Q: What does transition-state theory on HSE06-D3(BJ)//r2SCAN+rVV10 give for the reaction [C6H6N]* + Hf(OiPr)4 → OiPr* + [C6H6N]Hf(OiPr)3 (Hf(OiPr)4 = tetraisopropoxohafnium) at a full inhibitor layer of aniline (bound by aniline + OH* → C6H6N* + H2O; 4.2 per nm²) on amorphous HfO2 with 6.7 OH per nm² (1.19 nm² cell, gas at 10 Pa) (remark: not checked against measurements; crowded by its periodic images; from a constrained structure, not a true saddle; one patch of a glass that a learned potential made; with estimated vibrations)?
A: The kB T² d ln k/dT for the reaction from the adsorbed state at 250 °C is 1.81 eV and the log10[k(250 °C)/s⁻¹] for the adsorbed precursor state reacting is -6.5.

Q: What does transition-state theory on r2SCAN+rVV10 give for the reaction Ru(EtCp)(NC4H4) → C11H12NRu* + H* (by C-H scission, on the surface's metal atoms; Ru(EtCp)(NC4H4) = (ethylcyclopentadienyl)(pyrrolyl)ruthenium) at a full inhibitor layer of aniline (bound by aniline → C6H6N* + ½ H2; 4.5 per nm²) on bare TiN(100) (1.78 nm² cell, gas at 10 Pa) (remark: not checked against measurements; from a constrained structure, not a true saddle; its electronic state is in doubt; the inhibitors move aside, over an unknown barrier; with estimated vibrations)?
A: The kB T² d ln k/dT for the reaction from the adsorbed state at 250 °C is 4.60 eV, the lg(A/s⁻¹) for the forward reaction of the adsorbed reactant, T = 250 °C is 13.1 and the log10[k(250 °C)/s⁻¹] for the adsorbed precursor state reacting is -31.2.

Q: What does transition-state theory on optB88-vdW//r2SCAN+rVV10 give for the reaction Si-H* + Mo(PhEt)2 → Si-Mo(PhEt)(PhEt·H)* (Mo(PhEt)2 = bis(ethylbenzene)molybdenum) on (101) surface of α-cristobalite SiO₂ with 4.9 Si–H bonds per nm² (surface cell area 1.63 nm², p = 10 Pa) (remark: r2SCAN+rVV10 missed its lab check on sticking probabilities; a lower path may exist; the saddle may be that of another motion; with estimated vibrations)?
A: The kB T² d ln k/dT for the reaction from the adsorbed state at 250 °C is 1.68 eV, the log10[k(250 °C)/s⁻¹] for the adsorbed precursor state reacting is -2.3 and the log₁₀ of the forward reaction rate per surface site (s⁻¹) at 250 °C, back reaction ignored is -9.4.

Q: What does transition-state theory on rev-vdW-DF2//r2SCAN+rVV10 give for the reaction Ru(tmm)(CO)3 → C7H5O3Ru* + H* (by C-H scission; Ru(tmm)(CO)3 = tricarbonyl(trimethylenemethane)ruthenium) at a full inhibitor layer of butanethiol (bound by BuSH → C4H9S* + ½ H2; 6.1 per nm²), less one molecule per cell, on W(110) (clean surface) (surface cell area 1.48 nm², p = 10 Pa) (remark: not checked against measurements; the reference layer relaxed to a lower form; with estimated vibrations)?
A: The kB T² d ln k/dT for the reaction from the adsorbed state at 250 °C is 1.64 eV, the log10[k(250 °C)/s⁻¹] for the adsorbed precursor state reacting is -5.5, the base-10 logarithm of the reverse rate coefficient in s⁻¹ at 250 °C is 2.9 and the log10 of the reactive sticking coefficient at 250 °C is -19.6.

Q: What does transition-state theory on r2SCAN+rVV10 give for the reaction Hf(NMe2)4 → C8H23HfN4* + H* (by C-H scission; Hf(NMe2)4 = tetrakis(dimethylamido)hafnium) at a full inhibitor layer of 1-hexene (bound by BuCHCH2 → C6H11* + ½ H2; 4.4 per nm²), less one molecule per cell, on Ru(0001) (clean surface) (surface cell area 1.57 nm², p = 10 Pa) (remark: not checked against measurements; with estimated vibrations)?
A: The kB T² d ln k/dT for the reaction from the adsorbed state at 250 °C is 0.97 eV, the lg(A/s⁻¹) for the forward reaction of the adsorbed reactant, T = 250 °C is 8.6, the log10[k(250 °C)/s⁻¹] for the adsorbed precursor state reacting is -0.7, the base-10 logarithm of the reverse rate coefficient in s⁻¹ at 250 °C is 6.7 and the log10 of the reactive sticking coefficient at 250 °C is -10.7.

Task: estimate the transition-state theory on r2SCAN+rVV10 result for the reaction Ru(C6H6)(chd) → C12H13Ru* + H* (by C-H scission; Ru(C6H6)(chd) = (benzene)(1,3-cyclohexadiene)ruthenium) on Cu(111) (clean surface) (surface cell area 0.88 nm², p = 10 Pa) (remark: this method missed its lab check on sticking probabilities).
Answer: kB T² d ln k/dT for the reaction from the adsorbed state at 250 °C 0.74 eV, lg(A/s⁻¹) for the forward reaction of the adsorbed reactant, T = 250 °C 12.6, log10[k(250 °C)/s⁻¹] for the adsorbed precursor state reacting 5.5, base-10 logarithm of the reverse rate coefficient in s⁻¹ at 250 °C 4.1 and log10 of the reactive sticking coefficient at 250 °C -3.3